PBE0 gives the F_O–Y_Hf pair in ferroelectric orthorhombic hafnia a binding energy (positive if they attract) (F_O(+1) + Y_Hf(0) → F_O–Y_Hf(+1)) of 0.28 eV and a binding energy (positive if they attract) (F_O(+1) + Y_Hf(-1) → F_O–Y_Hf(0)) of 0.43 eV. PBE0 predicts that the Zr_In–Zr_In pair in bixbyite indium(III) oxide has a binding energy (positive if they attract) (Zr_In(+1) + Zr_In(+1) → Zr_In–Zr_In(+2)) of -0.27 eV. HSE06 gives the B_C–Ga_Si pair in 4H-silicon carbide a binding energy (positive if they attract) (B_C(0) + Ga_Si(0) → B_C–Ga_Si(0)) of 1.23 eV, a binding energy (positive if they attract) (B_C(0) + Ga_Si(-1) → B_C–Ga_Si(-1)) of 0.43 eV and a binding energy (positive if they attract) (B_C(-1) + Ga_Si(-1) → B_C–Ga_Si(-2)) of -0.84 eV. r2SCAN gives C on Al's site next to Zr on Al's site in alpha-Al2O3 (space group R-3c) (remark: C_Al–Zr_Al(-3) has rearranged away from the named sites; the host may rearrange around C_Al–Zr_Al(-3); the host may rearrange around C_Al(-3)) a binding energy (positive if they attract) (C_Al(-3) + Zr_Al(0) → C_Al–Zr_Al(-3)) of 2.94 eV. r2SCAN predicts that the V_O–V_O pair in argutite (germania) (remark: v_O–v_O(+4) may not be converged) has a binding energy (positive if they attract) (v_O(+2) + v_O(+2) → v_O–v_O(+4)) of -0.65 eV. HSE06 gives the W_In–V_Ga pair in IGZO (space group P2/m, monoclinic) (chemically ordered alloy) (remark: W_In–v_Ga(0) can rearrange into a lower defect; W_In–v_Ga can rearrange into a lower defect; the host may rearrange around v_Ga(0); v_Ga can rearrange into a lower defect) a binding energy (positive if they attract) (between neutral defects) of 5.78 eV. PBE0 gives the Al_Y–Ca_Y pair in cubic yttria (space group Ia-3, cubic) (remark: the host may rearrange around Al_Y–Ca_Y(+1)) a binding energy (positive if they attract) (Al_Y(+2) + Ca_Y(-1) → Al_Y–Ca_Y(+1)) of 0.83 eV. r2SCAN predicts that Ca on Zr's site next to Mg on Zr's site in monoclinic ZrO2 (space group P21/c) (remark: the host may rearrange around Ca_Zr–Mg_Zr(-2)) has a binding energy (positive if they attract) (Ca_Zr(-2) + Mg_Zr(0) → Ca_Zr–Mg_Zr(-2)) of 0.72 eV. HSE06 predicts that Sb on Si's site next to a vacancy of Ge in zinc-blende SiGe (space group F-43m) (an ordered alloy) (remark: Sb_Si–v_Ge(0) can rearrange into a lower defect; Sb_Si–v_Ge can rearrange into a lower defect; v_Ge(-1) can rearrange into a lower defect) has a binding energy (positive if they attract) (Sb_Si(+1) + v_Ge(-1) → Sb_Si–v_Ge(0)) of 1.39 eV. HSE06 gives the La_Hf–Ti_Hf pair in ordered Hf0.5Zr0.5O2 (space group Pc, monoclinic) (chemically ordered alloy) (remark: the host may rearrange around La_Hf–Ti_Hf(+2); the host may rearrange around La_Hf(+2); the host may rearrange around Ti_Hf(+2)) a binding energy (positive if they attract) (Fermi level at the host's own trapped hole's level) of 0.17 eV. HSE06 gives a vacancy of W next to a vacancy of W in 2H-WSe2 (space group P63/mmc) (remark: the host may rearrange around v_W–v_W(-1)) a binding energy (positive if they attract) (v_W(-1) + v_W(0) → v_W–v_W(-1)) of 2.46 eV. HSE06 gives the B_Si–O_N pair in sinoite (disilicon dinitride oxide) (remark: some electrons of O_N(-3) may be the host's own) a binding energy (positive if they attract) (Fermi level at the conduction band's bottom) of -1.14 eV. HSE06 gives the C_O–Hf_Si pair in low quartz (silicon dioxide) (remark: C_O–Hf_Si(+3) has rearranged away from the named sites; C_O–Hf_Si(+3) may not be converged; the host may rearrange around C_O–Hf_Si(+3)) a binding energy (positive if they attract) (C_O(+2) + Hf_Si(0) + h⁺ → C_O–Hf_Si(+3)) of 2.06 eV. PBE0 predicts that the Mg_B–V_N pair in hexagonal boron nitride has a binding energy (positive if they attract) (Mg_B(0) + v_N(+1) → Mg_B–v_N(+1)) of 3.71 eV, a binding energy (positive if they attract) (Mg_B(-1) + v_N(+1) → Mg_B–v_N(0)) of 4.75 eV, a binding energy (positive if they attract) (Mg_B(-1) + v_N(0) → Mg_B–v_N(-1)) of 3.77 eV and a binding energy (positive if they attract) (Mg_B(-1) + v_N(-1) → Mg_B–v_N(-2)) of 2.62 eV. HSE06 gives P on Si's site next to a vacancy of Si in beta-Si3N4 (space group P63/m) (remark: P_Si–v_Si can rearrange into a lower defect; v_Si(-4) may not be converged; v_Si can rearrange into a lower defect) a binding energy (positive if they attract) (P_Si(+1) + v_Si(-4) → P_Si–v_Si(-3)) of 2.90 eV. HSE06 predicts that S on P's site next to a vacancy of P in zinc-blende InP (space group F-43m) (remark: the host may rearrange around S_P–v_P(0)) has a binding energy (positive if they attract) (S_P(+1) + v_P(-1) → S_P–v_P(0)) of 0.41 eV.